DFT results

Compound & System & Functional & Remark & ΔE$_f$(min) + ΔE$_m$(long-range) for charge state +1 [eV] \\
\hline
H interstitial in low-density amorphous InGaZnO$_4$ (5.53 g/cm³) & realization no. 4 of the 168-atom cell, electron chemical potential at the CBM, atomic reference ½H$_2$ & DFT (r2SCAN) & a learned potential made the glass; the activation energy is too high, to judge by measurements; corrected for the glass's own relaxation & 0.13 \\